Simulation summary

Formula	Space group	System	Functional	Remark	Result
V2Pt3	I4/mmm	Pd substituting for Pt (next to 8 Pt and 4 V), 1 in 15	r²SCAN	-	lattice constant a 2.708 Å; lattice constant c 19.43 Å; average of the 12 shortest interatomic distances from the doping site 2.760 Å; relative variation of the volume per atom -0.106 %
CuAg3Hg2Sn2S4Se4	P1	-	LC-ωPBE	doubtful: it includes the strain energy of another functional's geometry	alloy formation enthalpy from the P1 parent compounds Cu2HgSnS2Se2 and Ag2HgSnS2Se2 10.35 meV atom⁻¹